First-principles data

Ti₂Ag (I4/mmm) by DFT (r2SCAN) -> lattice constant a 2.942 Å, lattice constant c 11.84 Å, density 6.598 g/cm³, mean distance to the nearest neighbour 2.830 Å, shortest distance from Ti to its first shell of neighbours 2.791 Å, longest distance from Ti to its first shell of neighbours 2.942 Å [expt.: a = 2.96, c = 11.85 Å (MoSi2 type (C11b), converted to the accepted unit cell)]
Pb2SnSTe2 (P3m1), -0.8% biaxial strain in the (0001) plane by DFT (LDA) -> energy relative to the unstrained cell 0.949 meV/atom, mean in-plane stress, positive in tension -0.610 GPa